First-principles data

Q: What does RPBE-D3//r2SCAN+rVV10 give for AlMe2Cl adsorbed on bare Si0.5Ge0.5(100), with buckled dimers (p(2×2)) (adsorbed without dissociation, 0.82/nm²) (remark: the same calculation in r2SCAN+rVV10 missed its lab check; one random arrangement of the alloy; at best metastable, as a reacted form is lower in r2SCAN+rVV10)?
A: The adsorption energy relative to ½ [AlMe2Cl]2 is -0.89 eV.

Q: What does rev-vdW-DF2//r2SCAN+rVV10 give for AlCl3 on Si(111) whose top Si atoms each carry one H (adsorbed without dissociation, 0.87/nm²) (remark: not checked against measurements)?
A: The binding energy relative to ½ Al2Cl6 (negative = more stable than ½ Al2Cl6) is 0.01 eV.

Q: What does ωB97M-V//r2SCAN+rVV10 give for AlCl3 on unpassivated MgO(100) (adsorbed without dissociation, 0.71/nm²) (remark: not checked against measurements)?
A: The binding energy relative to ½ Al2Cl6 (negative = more stable than ½ Al2Cl6) is -2.23 eV.

Q: What does r2SCAN+rVV10 on rescaled rev-vdW-DF2 geometries give for the carbon atom adsorbed on the (0001) surface of ruthenium (lowest-energy site at a coverage of 1.7 C/nm²) (remark: the same calculation in rev-vdW-DF2 missed its lab check on pure metals)?
A: The C adatom binding energy (gas reference: CH4 − 2 H2, exothermic negative) is 1.23 eV.